CoTi5Sb3 in No. 193 by DFT-r2SCAN → total DOS at the Fermi energy calculated with SOC 0.55 per eV per atom
Zn3Pd2Ti in No. 99 by DFT-r2SCAN → largest sphere-integrated spin magnetisation 0.50 Bohr magnetons